Calculated properties

formula; space group; system; method; remark; top zone-centre optical mode [cm^-1]
Ti₂Ni; I4/mmm, No. 139; (001)-plane biaxial strain: +2.4%; PBEsol; without LO-TO splitting; 322
BeZnGe₂N₄; I4̄, No. 82; under 4.5 GPa; r2SCAN; without LO-TO splitting; 784
Ag₄Al; Immm, No. 71; under 15 GPa; HSE06; without LO-TO splitting; 266
LaSe₂; C2/m, No. 12; -; r2SCAN; without LO-TO splitting; 226
AuPAs; P3m1; -; r2SCAN; without LO-TO splitting; 288
B₄P₃Sb; Amm2, No. 38; +0.75% strain applied along the [001] axis; PBEsol; without LO-TO splitting; 785
In₂Au₄AsBi; Fmmm, No. 69; fixed In₂Au₄SbBi cell; PET-OMat-S (machine-learned potential); without LO-TO splitting; 120
Ti₆Zn₂AlIn₃; I4mm, No. 107; -; PBEsol; without LO-TO splitting; 293
Zn₂Si; Immm, No. 71; -; PBEsol; without LO-TO splitting; 187
rock-salt HfN; -; -; vdW-DF3-opt2; without LO-TO splitting; 495
LiAt; F4̄3m, No. 216; -; r2SCAN; without LO-TO splitting; 246
GaAl₄N₂As₃; I4̄m2, No. 119; fixed GaAl₄N₂P₃ cell; PBEsol; without LO-TO splitting; 578
Hf2InN; P63/mmc; -; PET-OMat-S (machine-learned potential); without LO-TO splitting; 516
VP4; C2/c; -0.8% biaxial strain in the (100) plane; PBEsol; without LO-TO splitting; 507
La₂CrMoO₈; C2, No. 5; +1% strain applied along the [001] axis; r2SCAN; without LO-TO splitting; 890
HfZrS3Se; Pm; -; LDA; without LO-TO splitting; 324
Ti2Pt2NiCuAl2; P-4m2; -3% uniaxial strain along [001]; PBEsol; without LO-TO splitting; 351
Ti₂AlAg; P4/mmm, No. 123; -; N12; without LO-TO splitting; 327
K₂TiTeO₆; Fm3̄m, No. 225; -; PBEsol; without LO-TO splitting; 809
Ti₂TaAl; Fm3̄m, No. 225; -; MACE-MPA-0 (machine-learned potential); without LO-TO splitting; 319
Co₂ZnGe₂; P3̄m1, No. 164; fixed Co₂SiGe₂ cell; HISS; without LO-TO splitting; 320
HfCuSiP; P4/nmm; -; PBEsol; without LO-TO splitting; 355
solid hydrogen peroxide (HO); P4₁2₁2, No. 92; -; LDA; without LO-TO splitting; 2745
BaCu₂; P6/mmm, No. 191; -; PBEsol; without LO-TO splitting; 164